First-principles data

[r2SCAN meta-GGA] triclinic Mg2IrTcO6 [P1]: largest site-resolved magnetic moment = 1.24 μB, μ_0M_s = 0.22 T, energy of the lowest non-ferromagnetic order relative to the ferromagnetic state = 2 meV per magnetic atom
[r2SCAN meta-GGA] hexagonal ZnMn3O7 [P6_3] (remark: the magnetic order is undecided): largest site-resolved magnetic moment = 2.51 μB, μ_0M_s = 0.92 T, energy of the lowest non-ferromagnetic order relative to the ferromagnetic state = 0.0 meV per magnetic atom